Simulation summary

When the tetragonal Nb5 Rh1 Ta4 (101) surface in P4/mmm, No. 123 (9.6 Å slab) is calculated with DFT-r2SCAN, the average nearest-neighbor distance ⟨dNN⟩ is 2.726 Å, the distance between the top and bottom atomic planes of the slab is 8.651 Å and the minimum atomic pair distance r_min is 2.650 Å. We ran DFT-r2SCAN on the neutral potassium vacancy in monoclinic Cl3 K1 Mn1 in P21/m, No. 11 (30-atom cell, μi = μi(pure element)) (remark: not the ground state) and found that its formation enthalpy is 4.64 eV. When monoclinic Al3 As2 In1 P2 in Cm, No. 8 is calculated with DFT-r2SCAN, the computed direct band gap is 2.142 eV. We ran TASK on the neutral uranium vacancy in orthorhombic Mn1 O4 U1 in Imma, No. 74 (24 atoms/cell) and found that its total spin moment ms of the cell is 14 μ_B and its largest local spin magnetic moment μ_spin is 3.561 μ_B. When ScTi2VO6 in R3 is calculated with OFR2, the density of states N(E) averaged over approximately EF ± 0.4 eV is 0.390 states/eV per atom, the spin polarization ratio near the Fermi energy is -41.35 % and the largest local spin magnetic moment μ_spin is 2.152 μ_B. We ran PBEsol+DMFT on Bi substituting for Pb in Pb2TiNbO6 in P4/mmm (1 in 8) and found that its largest persistent d-electron local moment in the paramagnet is 0.225 μ_B and its largest instantaneous d-shell magnetic moment is 1.454 μ_B. When a neutral Te vacancy (next to 3 Bi and 3 Sb) in BiSb2Te3 in P-3m1 (48-atom cell, from the pure elements) is calculated with MS1 (remark: doubtful: it includes the strain energy of another functional's geometry), the formation enthalpy is 1.84 eV. We ran DFT (LDA) on an indium dopant on a tin site (site 2 of 2) in trigonal ordered Sn0.8Ge0.2Se2 in P-3m1, No. 164 (1-in-12 replacement) and found that its computed energy of the lowest unoccupied state relative to the highest occupied state is 0.000 eV.